At the HSE06 level, SnS2 (Pnma) shows a calculated bandgap energy of 1.6 eV. Measurements on SnS2 (hexagonal, P-3m1) find a band gap of 2.3 eV.
At the r2SCAN+D4 level, Li3Cu(C5H4O3N2)(C6H4O3N)2(C7H4O3)·4H2O (P1) shows a calculated bandgap energy of 0.1 eV.
According to GGA-PBEsol, LiHfAl2 (Fm-3m) has a calculated bandgap energy of 0.0 eV.
According to HSE06, KCuHfTe2S (Cmcm) has a calculated bandgap energy of 0.5 eV.
At the r²SCAN level, Li2ZnS2 (P42/nmc) shows a calculated bandgap energy of 3.0 eV.
At the HSE06 level, AgAu7(SeO3)8 (P-1) shows a calculated bandgap energy of 1.0 eV.
According to HSE06, Sr2BiInO6 (P21/c) has a calculated bandgap energy of 2.2 eV.
At the HSE06 level, V2O5 (C2) shows a calculated bandgap energy of 2.4 eV. When V2O5 (Pmmn) is measured, the band gap is 2.17 eV.
According to HSE06, AuSc23Se24S24 (P1) has a calculated bandgap energy of 1.1 eV.
According to r²SCAN, MgIn14RuO24 (C2) has a calculated bandgap energy of 0.4 eV.
At the HSE06 level, CsThAgPo3 (P21/m) shows a calculated bandgap energy of 1.2 eV.
At the HSE06 level, MgUO2Cl4 (C2/m) shows a calculated bandgap energy of 3.7 eV.
At the HSE06 level, BaCaCdGa2GeO8 (Pc) shows a calculated bandgap energy of 4.2 eV.
According to HSE06, RbCu2Al3O6 (R-3m) has a calculated bandgap energy of 2.8 eV.
At the HSE06 level, Sc2SnO (P3121) shows a calculated bandgap energy of 0.0 eV.
According to r²SCAN, TaMn2 (Fd-3m) has a calculated bandgap energy of 0.0 eV.